Calculated properties

## solid Cu4(C3F5O2)4 (C3F5O2 has SMILES O=C([O-])C(F)(F)C(F)(F)F), molecular crystal, P-1, Z = 2 (primitive cell), ordered model of the disordered structure
r²SCAN-D4//rev-vdW-DF2 results
remark: the same calculation in rev-vdW-DF2 missed its lab check on differences between like compounds; melting and decomposition are ignored; this method overstates metal-organics' vapor pressures, on average over tenfold; the crystal's bond lengths may be wrong, to judge by measurements; a very soft mode may overstate the entropy and pressure
base-10 logarithm of the vapor pressure in Pa at 200 °C: 1.0

## solid Fe(C6H6O)(CO)3 (C6H6O has SMILES C=c1ccoc1=C), molecular crystal, sp. gr. P2/c, Z(primitive) = 4
PBE0-D4//rev-vdW-DF2 results
remark: the same calculation in rev-vdW-DF2 missed its lab check on differences between like compounds; melting and decomposition are ignored; this method overstates metal-organics' vapor pressures, on average over tenfold
base-10 logarithm of the vapor pressure in Pa at -25 °C: 1.2
base-10 logarithm of the vapor pressure in Pa at 25 °C: 3.6
base-10 logarithm of the vapor pressure in Pa at 75 °C: 5.4
sublimation temperature at 1 Torr vapor pressure: 265 K

## Mo(C5H4ᵗBu)2H2 in the solid state, molecular crystal, sp. gr. P-1, Z(primitive) = 2
PBE0-D4//rev-vdW-DF2 results
remark: the same calculation in rev-vdW-DF2 missed its lab check on differences between like compounds; melting and decomposition are ignored; this method overstates metal-organics' vapor pressures, on average over tenfold
base-10 logarithm of the vapor pressure in Pa at 25 °C: -0.1
base-10 logarithm of the vapor pressure in Pa at 75 °C: 2.3
base-10 logarithm of the vapor pressure in Pa at 125 °C: 4.2
base-10 logarithm of the vapor pressure in Pa at 175 °C: 5.6
sublimation temperature at 1 Torr vapor pressure: 343 K

## solid In(C5H10NOS)3 (C5H10NOS has SMILES CCN(CC)C(=O)[S-]), molecular crystal, space group P-1, 2 formula units per primitive cell
r²SCAN+rVV10//rev-vdW-DF2 results
remark: the same calculation in rev-vdW-DF2 missed its lab check on differences between like compounds; melting and decomposition are ignored; a very soft mode may overstate the entropy and pressure
base-10 logarithm of the vapor pressure in Pa at 175 °C: -0.4

## solid Sn(C7H5O2)2(Me)2 (C7H5O2 has SMILES O=c1cccccc1[O-]), molecular crystal, sp. gr. P21/c, Z(primitive) = 4
rev-vdW-DF2 results
remark: this method missed its lab check on differences between like compounds; melting and decomposition are ignored; this method overstates metal-organics' vapor pressures, on average over tenfold; this functional's sublimation energies depend on the pseudopotentials
base-10 logarithm of the vapor pressure in Pa at 25 °C: -5.2
base-10 logarithm of the vapor pressure in Pa at 125 °C: 0.6
base-10 logarithm of the vapor pressure in Pa at 175 °C: 2.4
base-10 logarithm of the vapor pressure in Pa at 225 °C: 3.9
sublimation temperature at 1 Torr vapor pressure: 439 K

## solid Fe(C8H7F3NOS)2 (C8H7F3NOS has SMILES Cc1nc(C=C([O-])C(F)(F)F)sc1C), molecular crystal, sp. gr. C2/c, Z(primitive) = 4
rev-vdW-DF2 results
remark: this method missed its lab check on differences between like compounds; melting and decomposition are ignored; this method overstates metal-organics' vapor pressures, on average over tenfold; this functional's sublimation energies depend on the pseudopotentials
base-10 logarithm of the vapor pressure in Pa at 25 °C: -8.2
base-10 logarithm of the vapor pressure in Pa at 150 °C: -0.1
base-10 logarithm of the vapor pressure in Pa at 200 °C: 1.9
base-10 logarithm of the vapor pressure in Pa at 250 °C: 3.5
sublimation temperature at 1 Torr vapor pressure: 479 K

## solid Fe2(C2H4OSe2)(CO)6 (C2H4OSe2 has SMILES [Se-]COC[Se-]), molecular crystal, space group P21, 2 formula units per primitive cell, an ordered model of a disordered crystal
rev-vdW-DF2 results
remark: this method missed its lab check on differences between like compounds; melting and decomposition are ignored; this method overstates metal-organics' vapor pressures, on average over tenfold; this functional's sublimation energies depend on the pseudopotentials
base-10 logarithm of the vapor pressure in Pa at 25 °C: -0.7
base-10 logarithm of the vapor pressure in Pa at 75 °C: 1.8
base-10 logarithm of the vapor pressure in Pa at 125 °C: 3.7
sublimation temperature at 1 Torr vapor pressure: 355 K

## solid Mn(C5H5)(C3F4)(CO)2 (C3F4 has SMILES FC(F)=C=C(F)F), molecular crystal, sp. gr. P-1, Z(primitive) = 2
PBE0-D4//rev-vdW-DF2 results
remark: the same calculation in rev-vdW-DF2 missed its lab check on differences between like compounds; melting and decomposition are ignored; this method overstates metal-organics' vapor pressures, on average over tenfold
base-10 logarithm of the vapor pressure in Pa at 0 °C: 1.9
base-10 logarithm of the vapor pressure in Pa at 25 °C: 3.1
base-10 logarithm of the vapor pressure in Pa at 50 °C: 4.1
base-10 logarithm of the vapor pressure in Pa at 100 °C: 5.8
sublimation temperature at 1 Torr vapor pressure: 278 K